Simulation summary

[rSCAN] TaIr7 (space group Fm-3m): formation enthalpy = -0.3 eV per atom
[DFT-PBEsol] trigonal MgSnS₂ (space group P3m1, no. 156): formation enthalpy = -0.9 eV per atom
[SevenNet-0 (machine-learned potential)] tetragonal Ti₂ZnAl (space group P4/mmm, no. 123): formation enthalpy = -0.4 eV per atom
[DFT-r2SCAN] monoclinic ordered Ba₀.₅Sr₀.₅LaF₅ (space group C2, no. 5): formation enthalpy = -4.3 eV per atom